Simulation summary

Crystal; Space group; System; Theory; Remark; Result
Tl3TaSe4; I-43m; (110) surface; band alignment (HSE06, as a correction to r²SCAN+rVV10); -; "lowest carrier injection barrier from GaAs calculated with the HSE06 hybrid functional 0.31 eV; hybrid-functional (HSE06) hole barrier ΔE_v from GaAs for the most stable surface 0.31 eV; HSE06 conduction band offset relative to GaAs for the most stable surface 1.03 eV"
monoclinic terbium oxyhydroxide; -; (001) slab; band alignment (HSE06, as a correction to r²SCAN+rVV10); 4f levels left out; "lowest carrier injection barrier from GaAs calculated with the HSE06 hybrid functional 0.30 eV; hybrid-functional (HSE06) hole barrier ΔE_v from GaAs for the most stable surface 0.30 eV; HSE06 conduction band offset relative to GaAs for the most stable surface 3.82 eV"
AgCd2AlTe4; #121; (110) slab; band alignment (HSE06, as a correction to r²SCAN+rVV10); -; "lowest carrier injection barrier from GaAs calculated with the HSE06 hybrid functional -0.07 eV; hybrid-functional (HSE06) hole barrier ΔE_v from GaAs for the most stable surface 0.45 eV; HSE06 conduction band offset relative to GaAs for the most stable surface -0.07 eV"
TbAgSe2; I41md; (100) surface; band alignment (HSE06, as a correction to r²SCAN+rVV10); "a learned potential puts a cut that couldn't be used 0.10 J/m² lower; the crystal distorts in a learned potential; 4f levels left out"; "lowest carrier injection barrier from GaAs calculated with the HSE06 hybrid functional -0.79 eV; hybrid-functional (HSE06) hole barrier ΔE_v from GaAs for the most stable surface -0.79 eV; HSE06 conduction band offset relative to GaAs for the most stable surface 0.79 eV"
LiHgPS4; #82; (100) slab; band alignment (HSE06, as a correction to r²SCAN+rVV10); -; "lowest carrier injection barrier from GaAs calculated with the HSE06 hybrid functional 0.50 eV; hybrid-functional (HSE06) hole barrier ΔE_v from GaAs for the most stable surface 1.43 eV; HSE06 conduction band offset relative to GaAs for the most stable surface 0.50 eV"
Tl3TaSe2S2; #42; (010) slab; band alignment (HSE06, as a correction to r²SCAN+rVV10); -; "lowest carrier injection barrier from GaAs calculated with the HSE06 hybrid functional 0.03 eV; hybrid-functional (HSE06) hole barrier ΔE_v from GaAs for the most stable surface 0.03 eV; HSE06 conduction band offset relative to GaAs for the most stable surface 1.08 eV"
NaTbSe2; I41/amd; (100) surface; band alignment (HSE06, as a correction to r²SCAN+rVV10); 4f levels left out; "lowest carrier injection barrier from GaAs calculated with the HSE06 hybrid functional 0.08 eV; hybrid-functional (HSE06) hole barrier ΔE_v from GaAs for the most stable surface 0.08 eV; HSE06 conduction band offset relative to GaAs for the most stable surface 0.89 eV"
TbIBr2; #12; (001) slab; band alignment (HSE06, as a correction to r²SCAN+rVV10); 4f levels left out; "lowest carrier injection barrier from GaAs calculated with the HSE06 hybrid functional 0.43 eV; hybrid-functional (HSE06) hole barrier ΔE_v from GaAs for the most stable surface 2.23 eV; HSE06 conduction band offset relative to GaAs for the most stable surface 0.43 eV"
stannite CZTS; -; (001) slab; band alignment (HSE06, as a correction to r²SCAN+rVV10); -; "lowest carrier injection barrier from GaAs calculated with the HSE06 hybrid functional -0.38 eV; hybrid-functional (HSE06) hole barrier ΔE_v from GaAs for the most stable surface 0.11 eV; HSE06 conduction band offset relative to GaAs for the most stable surface -0.38 eV"
Sr2CaTi3O9; P4/mmm; (110) surface; band alignment (HSE06, as a correction to r²SCAN+rVV10); "about 0.4 eV more on a face of like energy; the crystal distorts in a learned potential"; lowest carrier injection barrier from GaAs calculated with the HSE06 hybrid functional 0.03 eV
TlTbSe2; #166; (0001) slab; band alignment (HSE06, as a correction to r²SCAN+rVV10); 4f levels left out; "lowest carrier injection barrier from GaAs calculated with the HSE06 hybrid functional -1.51 eV; hybrid-functional (HSE06) hole barrier ΔE_v from GaAs for the most stable surface -1.51 eV; HSE06 conduction band offset relative to GaAs for the most stable surface 1.80 eV"
Ca2V3O8; #12; (31-1) slab; band alignment (HSE06, as a correction to r²SCAN+rVV10); -; "lowest carrier injection barrier from GaAs calculated with the HSE06 hybrid functional -0.04 eV; hybrid-functional (HSE06) hole barrier ΔE_v from GaAs for the most stable surface 1.00 eV; HSE06 conduction band offset relative to GaAs for the most stable surface -0.04 eV"